Calculated properties

Crystal, Symmetry, Theory, Result
ordered AlAs0.4Sb0.6, "R3m, No. 160", r²SCAN-L, energy of formation -0.37 eV/atom
Cu6AlIr, "P4/mmm, No. 123", PET-MAD-S 1.6 (machine-learned potential), volume 12.2 Å³/atom